delafossite CuInO2 in R-3m by WC (remark: doubtful: the gap is so narrow that the bands may be inverted) → CBM effective mass 0.46 m_e